Computed values

According to r2SCAN meta-GGA, η-Sn4Au [Ccce, #68] has a mean Bader charge on gold atoms of -1.00 e and a mean Bader charge on tin atoms of 0.25 e.
According to r2SCAN meta-GGA, BiNiMg4 [C2/c, #15] has a real dielectric function ε_1(633 nm) of -0.70 and an optical dielectric constant (imaginary part, 633 nm) of 24.
At the r2SCAN meta-GGA level, Re3Sc2Si4 [P4_12_12, #92] shows a mean Bader charge on scandium atoms of 1.55 e, a mean Bader charge on rhenium atoms of -0.77 e and a mean Bader charge on silicon atoms of -0.20 e.
At the r2SCAN meta-GGA level, NpP2ClO8 [C2/m] shows an energy above hull (E_hull) of 106 meV atom⁻¹, a cohesive energy of 5.18 eV per atom, a ρ of 3.83 g/cm3 and an E_form (SOC) of -2.261 eV per atom.
According to r2SCAN+rVV10 shifted to the HSE06 gap, Na2FrBS3 [Pmmn, #59] has a direct absorption edge (α = 1 μm⁻¹) of 4.27 eV, a theoretical excess of the optical onset over the energy gap of 0.82 eV, a direct absorption edge (α = 10 μm⁻¹) of 4.51 eV, an optical absorption coefficient for vertical transitions at a wavelength of 589 nm of 0.00 per μm and an ideal solar cell efficiency η (thickness L = 0.5 μm, direct absorption) of 0.2 %.
At the r2SCAN+rVV10 level, Pd3Te4 [R-3m] shows a formation energy per atom of -0.33 eV per atom.
At the HSE06 hybrid DFT level, CsCuBrF2 [Cmcm] shows a theoretical E_g of 2.65 eV.
According to r2SCAN shifted to the HSE06 gap, BaMgC2O6 [R-3, #148] has a long-wavelength refractive index of 1.64, an electronic part of the relative permittivity (ε_el) of 2.70, a refractive index n (λ = 589 nm) of 1.66, a long-wavelength refractive-index anisotropy of 0.163, a birefringence at a wavelength of 589 nm of 0.171 and an Abbe number V_d of 69. As measured, BaMgC2O6 (norsethite, R32) has a refractive index of 1.687 (single crystal, at 589 nm, in the basal plane, natural).
According to r2SCAN+U, Fr2RbNiF6 [I4/mmm] has a distance between the nearest nickel and fluorine atoms of 1.83 Å, a distance between the nearest rubidium and fluorine atoms of 2.70 Å and a distance between the nearest francium and fluorine atoms of 3.22 Å.
According to r2SCAN meta-GGA, Al4Ga2Ca [P4_2/mnm, #136] has a R at λ = 450 nm of 74 %, a R at λ = 550 nm of 73 %, a R at λ = 633 nm of 74 % and a R at λ = 650 nm of 74 %.
According to r2SCAN meta-GGA, Ba2Au4GaSi3 [P-4m2] has an unscreened Drude plasma energy of 4.96 eV, a smallest eigenvalue of the unscreened plasma frequency tensor of 4.13 eV, a lowest-energy plasmon of 12.16 eV, a LSPR quality factor −ε′/ε″ (λ = 633 nm) of 0.28, a solar absorptance α_s (opaque) of 40 % and a fraction of daylight transmitted by a 10-nm-thick film of 30 %.
At the r2SCAN meta-GGA level, Au4Pt2Ba9 [P-3c1, #165] shows a D(E_F) with spin-orbit interaction of 0.63 per eV per atom.
At the r2SCAN+rVV10 level, GaY3S [P2_1/m, #11] shows an orbital-resolved DOS at E_F for Y 4d (eV⁻¹ per Y atom) of 0.63, an orbital-resolved DOS at E_F for Ga 4s (eV⁻¹ per Ga atom) of 0.008, an orbital-resolved DOS at E_F for Ga 4p (eV⁻¹ per Ga atom) of 0.28 and an orbital-resolved DOS at E_F for S 3p (eV⁻¹ per S atom) of 0.036.
At the r2SCAN meta-GGA level, Mo3Mn3B8 [Pmm2] shows a mean atoms-in-molecules (AIM) basin volume for Mo of 11.6 Å³, a mean atoms-in-molecules (AIM) basin volume for Mn of 9.2 Å³ and a mean atoms-in-molecules (AIM) basin volume for B of 7.7 Å³.
At the r2SCAN meta-GGA level, GdSeS [P2_1/c, #14] shows a V/N of 22.1 Å³ per atom.
At the r2SCAN meta-GGA level, TaMn2 [Fd-3m] shows a maximum local spin magnetic moment μ_spin within a sphere of 2.27 μ_B and an altermagnetic stabilisation energy, min E_other − min E_AM of -15 meV per magnetic atom.